DFT results

With DFT (r2SCAN), we obtain for SnGe (space group P63/mmc) a DOS near EF (about ±0.2 eV) of 0.496 states/eV per atom and an average Fermi velocity of 10.17 10⁵ m/s.